Simulation summary

- CaTiO3-based perovskite alloy with 1 Zn on the Ti sublattice and 2 La on the Ca sublattice per 8 formula units, most stable configuration found, fully relaxed cell, P1 symmetry: PBEsol (remark: not checked against measurements) lowest Γ-point optical phonon frequency (40-atom cell, no LO-TO splitting) 71 cm⁻¹, highest long-wavelength optical phonon frequency (40-atom cell, no longitudinal-transverse splitting) 778 cm⁻¹